First-principles data

| compound | space group | method | remark | formation energy from the elements [eV/atom] | lab value |
|---|---|---|---|---|---|
| NiAs-type aluminum arsenide | P6$_{3}$/mmc, #194 | r2SCAN+D3(BJ) | doubtful: it includes the strain energy of another functional's geometry | -0.32 | AlAs (F-43m): formation enthalpy = -27.8 kcal/mol (298 K) |
| Ba3SiS4O | R3m | MACE-MPA-0 (machine-learned potential) | - | -1.91 | - |